LDA+U gives BaSrSbVO6 in #6 (remark: doubtful: it includes the strain energy of another functional's geometry) an excess enthalpy over a mechanical mixture of Pm Ba2SbVO6 and Pm Sr2SbVO6 of 17.51 meV atom⁻¹.